Simulation summary

In1 N4 Sc1 Zr2 in Cmmm, orthorhombic was studied in r2SCAN meta-GGA, where its lattice constant a equals 6.451 Å, its length of lattice vector b equals 9.235 Å, its length of lattice vector c equals 3.239 Å, its ρ equals 6.853 g/cm³ and its average nearest-neighbour interatomic distance equals 2.279 Å. Within HISS, Ba1 Cu1 Ir1 Ni1 in R3m, rhombohedral is found to have a density of states within about 0.2 eV of the Fermi energy of 0.241 states/eV per atom, an average band velocity magnitude at E_F of 6.390 10⁵ m/s, an isotropic shear modulus μ (Hill approximation) of 31.43 GPa, a VRH-averaged elastic modulus E of 84.27 GPa, a stiffness matrix element C11 of 220.7 GPa and a stiffness matrix element C12 of 84.31 GPa.